CsNb3O8 (space group Pnma) by HSE06 hybrid DFT -> cell volume per atom 16.9 Å^3/atom
BaPt2O4 (space group P-1) by r2SCAN meta-GGA -> cell volume per atom 14.4 Å^3/atom
ZnBe8(SeO5)(SeO4)8 (space group P1) by HSE06 hybrid DFT -> cell volume per atom 13.9 Å^3/atom
CuMg(OH)4 (space group C2/c) by r²SCAN+U+rVV10 -> cell volume per atom 8.6 Å^3/atom